| compound | space group | functional | largest lasting moment of a d shell in the paramagnet [μB] | largest instantaneous moment of a d shell [μB] | mass enhancement of the quasiparticles |
|---|---|---|---|---|---|
| Nb$_3$Co | Pm$\bar{3}$n, #223 | PBEsol+DMFT | 0.262 | 1.738 | 1.289 |